First-principles data

According to rSCAN, tetragonal PdNb₂Zr₂ (I4/mmm) has a density of states within about 0.4 eV of the Fermi level of 0.867 states/eV per atom.
At the BEEF-vdW level, the (010) surface of Ir3B2 (Fdd2) (9.0 Å film) shows a density of states within about 0.2 eV of the Fermi level of 0.651 states/eV per atom.
At the r2SCAN+D3(BJ)-ATM level, a neutral Ta-on-Mo antisite defect (TaMo) (site 3 of 5) in monoclinic Mo₁₀Ta (C2/m) (33-atom host supercell) shows a density of states within about 0.4 eV of the Fermi level of 0.515 states/eV per atom.
According to r²SCAN, the neutral H interstitial (Hᵢ) in monoclinic Mo₂WNbSe₈ (Cm) (pure-element reservoirs, 24-atom supercell) (remark: doubtful: it includes the strain energy of another functional's geometry) has a formation energy of 0.72 eV.
At the r2SCAN+rVV10 level, the (010) surface of GaAl4As2Sb3 (Cm) (6.3 Å film) shows an ionization energy of 5.27 eV.
At the r²SCAN level, CoNi (Pnma) shows a volume of 10.6 Å³/atom.
At the r2SCAN+D3(BJ) level, Sn on the Al site (SnAl) in orthorhombic Al₂SrS₄ (Cccm) (1/12 substitution) shows a substitution energy of 3.38 eV.
At the PET-OMat-S (machine-learned potential) level, orthorhombic Al₆NiRhCo₄ (Imm2) shows a transverse speed of sound in a polycrystal of 3.444 km/s and an elastic Debye temperature of 500.1 K.
According to HSE06, Pb on the Ga site (PbGa) in monoclinic Al₂GaP₃ (P2₁) (1/4 substitution) has a theoretical widest gap near the Fermi level of 1.121 eV and a theoretical gap between filled and empty levels of 0.000 eV.
At the PBEsol+DMFT level, Sn on the Fe site (SnFe) in cubic Ir₃Fe (Pm3̄m) (1/8 substitution) shows a largest lasting moment of a d shell in the paramagnet of 1.240 μB and a largest instantaneous moment of a d shell of 2.160 μB.
According to PBEsol, monoclinic RhZrMg₂ (C2/m) has a density of states within about 0.4 eV of the Fermi level of 0.575 states/eV per atom.
At the evGW0@r2SCAN level, a neutral Te vacancy (next to 4 Zn) in HgZn3STe3 (Amm2) (32-atom cell) shows a theoretical widest gap near the Fermi level of 0.987 eV and a theoretical gap between filled and empty levels of 0.987 eV.
According to PBEsol, Zr on the Nb site (ZrNb) (15-fold site) in rhombohedral Zn₇Nb₆ (R3̄m) (1/24 substitution) has a substitution energy of -0.27 eV.
According to TM, Ba4Au5Ge3 (Cm) has a density of states within about 0.4 eV of the Fermi level of 0.400 states/eV per atom.
At the r²SCAN level, the tetragonal NiRhMg₄ (100) surface (I422) (12.4 Å slab) shows a work function of 3.47 eV.
At the rVV10 level, W on the vanadium site (W_{V}) in hexagonal V₆HfGe₆ (P6/mmm) (1/18 substitution) (remark: doubtful: it includes the strain energy of another functional's geometry) shows a substitution energy of 1.01 eV.
At the HSE06 level, Pd on the Rh site (PdRh) (next to 6 Sc and 2 Zr) in monoclinic Rh₆ZrSc₅ (C2/m) (1/18 substitution) (remark: doubtful) shows a substitution energy of 0.62 eV.
According to r²SCAN, the (110) surface of MoFe2Al (Fm-3m) (4.1 Å film) (remark: not the ground state; doubtful) has a net magnetic moment of 0.75 μB/atom.
At the r²SCAN level, the orthorhombic In₂PSb (100) surface (Ima2) (10.9 Å slab) shows an ionization energy of 4.96 eV.
At the r²SCAN level, orthorhombic Pt₂B (Fddd) shows a density of states within about 0.4 eV of the Fermi level of 0.276 states/eV per atom.
At the r²SCAN level, the (100) surface of Co3Pt4Ni (I4/mmm) (5.7 Å film) shows a work function of 5.06 eV.
At the r²SCAN level, rhombohedral PdIr₂Y₄ (R3̄m) shows a density of states within about 0.4 eV of the Fermi level of 0.484 states/eV per atom.
According to r²SCAN, the cubic IrLaGe (001) surface (P2₁3) (12.9 Å slab) has a surface energy of 1.32 J/m2.
At the HSE06 level, tetragonal Ir₄YGe₆ (I4̄2m) (remark: doubtful: it includes the strain energy of another functional's geometry) shows a formation energy of -0.62 eV/atom.